Computed values

Al2Ca2MgTl4 [No. 12]
functional: DFT-r2SCAN
remark: doubtful: the cell and its end members may not have kept one structure
energy of mixing from Ca3Tl4Al2 and Mg3Tl4Al2 in the C2/m structure: -17.71 meV/atom